Computed values

In2 O2 Sn1 [I4/mmm, No. 139]
functional: r²SCAN+rVV10
density ρ: 6.20 g/cm^3
formation energy with respect to competing phases: 45 meV/atom
cohesive energy per atom: 4.12 eV atom⁻¹
Fermi-level density of states: 0.06 per eV per atom

Co1 Fe1 Te2 [Pc, No. 7], (100) slab
functional: DFT (r2SCAN)
surface formation energy: 0.04 J m⁻²

Bi1 F1 Ni1 O2 [Cm, No. 8]
functional: HSE06+D3
calculated band gap: 3.36 eV

Co1 Ni1 Te3 [P2/m, No. 10]
functional: r²SCAN+rVV10
magnetization M: 0.00 μB per atom

Fe2 Ni1 O4 [Imma, No. 74]
functional: r²SCAN+U
formation energy from the elements: -1.57 eV atom⁻¹
experiment: Fe2 Ni1 O4 (Fd-3m): formation enthalpy -1084 kJ/mol (298 K)

Bi2 Se5 Si1 [P2$_1$/c, No. 14]
functional: r²SCAN+rVV10
calculated minimum direct band gap: 0.91 eV

Ba1 Ga2 Mo1 S6 [Pc, No. 7]
functional: DFT (r2SCAN)
atomic volume: 25.4 A^3/atom

Li2NiMn2AlO8 [C2/m], double counting: following, bands: pbesol, kelvin: 600
functional: PBEsol+DMFT at 600 K
percentage of magnetic-ion-derived states at the poorer edge of the DMFT gap E$_g$, reported as 0 if E$_g$ is zero or set by a wide band: 42 %

Mg1 O3 Si1 [Pmma, No. 51]
functional: DFT (r2SCAN)
magnetization M: 0.00 μB per atom

Pt9 Si1 [Pmma, No. 51]
functional: DFT (r2SCAN)
magnetization M: 0.00 μB per atom

Gd1 Hf1 Li1 O4 [P2$_1$/m, No. 11]
functional: DFT (r2SCAN)
atomic volume: 13.1 A^3/atom

In3 Ni1 O6 [P$\bar{1}$, No. 2]
functional: r²SCAN+U
formation energy from the elements: -1.66 eV atom⁻¹

Ge1 Hg1 Na2 [P6$_3$/mmc, No. 194]
functional: r²SCAN+rVV10
density ρ: 5.72 g/cm^3
formation energy with respect to competing phases: 15 meV/atom
cohesive energy per atom: 1.98 eV atom⁻¹
Fermi-level density of states: 0.09 per eV per atom

NiBF6 [P-1]
functional: r²SCAN+U
formation energy from the elements: -2.40 eV atom⁻¹

Bi1 Ge1 S4 [P$\bar{1}$, No. 2]
functional: r²SCAN+rVV10
density ρ: 4.51 g/cm^3
formation energy with respect to competing phases: 28 meV/atom
cohesive energy per atom: 3.51 eV atom⁻¹

C2 N4 Zr1 [Aea2, No. 41]
functional: r²SCAN+rVV10
formation energy from the elements: -0.63 eV atom⁻¹